Computed values

Q: What does GGA-PBE give for Li2NbPO6 (R3)?
A: The mass per unit volume is 3.941 g/cc, the mean nearest-neighbour distance is 1.820 Å, the lattice constant a is 4.955 Å, the c lattice constant is 13.90 Å and the average of the 6 shortest interatomic distances from the P site is 1.742 Å.

Q: What does GGA-PBEsol give for ZrSiC<sub>2</sub> (P3m1, no. 156)?
A: The mass per unit volume is 4.524 g/cc, the mean nearest-neighbour distance is 1.989 Å, the lattice constant a is 3.308 Å, the c lattice constant is 16.66 Å and the average of the 4 shortest interatomic distances from the Zr site is 2.133 Å.

Task: estimate the GGA-PBEsol result for HfZrPbSnO<sub>6</sub> (Imm2, no. 44).
Answer: mass per unit volume 8.122 g/cc, mean nearest-neighbour distance 2.111 Å, lattice constant a 5.778 Å, lattice constant b 5.792 Å, c lattice constant 8.450 Å and average of the 5 shortest interatomic distances from the Hf site 2.043 Å

Q: What does GGA-PBEsol give for BiHg<sub>2</sub>K<sub>2</sub>Sb (P-6m2, no. 187)?
A: The mass per unit volume is 6.379 g/cc, the mean nearest-neighbour distance is 3.131 Å, the lattice constant a is 4.881 Å, the c lattice constant is 10.22 Å and the average of the 3 shortest interatomic distances from the Bi site is 2.818 Å.